Simulation summary

When a surface W atom (bonded to 10 W, and to N, C and Si of the adsorbate; 0.1 Å above the adsorbate-free surface's top heavy atom) beside reacted SiH(NMe2)3 (split into C6H18N3Si (on W) and H (on W)) on uncovered (110) face of tungsten (surface coverage 0.88 nm⁻²) is calculated with PBEsol ΔSCF on r2SCAN+rVV10 geometries (remark: its lab check passed, but had no case like this; other products may be lower), the E_B(W 4f7/2) (E_F = 0, calibrated to one experimental line) is 31.43 eV and the E_B(W 4f7/2) − E_B(substrate W 4f7/2) is 0.03 eV.